Calculated properties

Crystal & Case & Method & Work function of the face carrying the atom [eV] \\
\hline
lone zirconium atom on a free-standing one-layer 1T-TiS₂ membrane with one missing S atom in the top face & adatom arriving from the upper side, at its relaxed position, 47-atom periodic layer & r2SCAN+rVV10 & 4.86 \\